Simulation summary

| Compound | Space group | Case | Method | Remark | Result |
|---|---|---|---|---|---|
| ordered GeTe0.5Se0.5 | Pmc2_1, no. 26 | +2.4% biaxial strain in the (001) plane | rVV10 | - | elastic strain energy 6.958 meV/atom; average of the two in-plane principal stresses (tension taken as positive) 1.598 GPa |
| WO3 | Pm-3m, no. 221 | +1.5% biaxial strain in the (001) plane, other dimensions held | BLYP | - | elastic strain energy 11.87 meV/atom; average of the two in-plane principal stresses (tension taken as positive) 8.414 GPa |
| Pb4SSeTe2 | P2/m | +3.6% shear strain between [100] and [010] | GFN1-xTB (tight binding) | - | elastic strain energy 6.864 meV/atom; shearing stress 2.245 GPa |
| GaCl2 | Pnna, no. 52 | +1.5% biaxial strain in the (001) plane | PET-OMat-S (machine-learned potential) | - | elastic strain energy 0.334 meV/atom; average of the two in-plane principal stresses (tension taken as positive) 0.096 GPa |
| Ti2Pd3 | Cmcm, no. 63 | +1.2% shear strain between [010] and [001] | MEAM (force field) | - | elastic strain energy 0.003 meV/atom; shearing stress 0.014 GPa |
| Mn3SnN | R-3m, no. 166 | +2.4% biaxial strain in the (0001) plane | MACE-MPA-0 (machine-learned potential) | doubtful | elastic strain energy 8.062 meV/atom; average of the two in-plane principal stresses (tension taken as positive) 4.232 GPa |
| Cd2AsCl | R3m | -1.2% biaxial strain in the (0001) plane | CHGNet 0.3.0+D3(BJ) (machine-learned potential) | doubtful: it relaxed to a cell whose proportions differ from the given one's by over 8% | elastic strain energy 1.662 meV/atom; average of the two in-plane principal stresses (tension taken as positive) -0.843 GPa |
| Fe3CoPt3Ni5 | Pmm2, no. 25 | +3% biaxial strain in the (001) plane, other dimensions held | PBEsol | doubtful | elastic strain energy 31.18 meV/atom |
| HfMo5CN5 | P3m1, no. 156 | -3% biaxial strain in the (11-20) plane | PET-OMAD-S (machine-learned potential) | - | elastic strain energy 36.06 meV/atom; average of the two in-plane principal stresses (tension taken as positive) -19.61 GPa |
| Ga3Al2As2Sb3 | Imm2, no. 44 | +1.8% shear strain between [001] and [010] | PBEsol | - | elastic strain energy 1.127 meV/atom; shearing stress 0.763 GPa |
| TiGeO4 | Cmmm, no. 65 | +1% biaxial strain in the (010) plane, other dimensions held | PET-OMAD-S (machine-learned potential) | - | elastic strain energy 3.767 meV/atom; average of the two in-plane principal stresses (tension taken as positive) 6.031 GPa |
| Pb2SiSe4 | P2_1/c, no. 14 | +0.75% biaxial strain in the (001) plane | PBEsol | - | elastic strain energy 0.185 meV/atom; average of the two in-plane principal stresses (tension taken as positive) 0.164 GPa |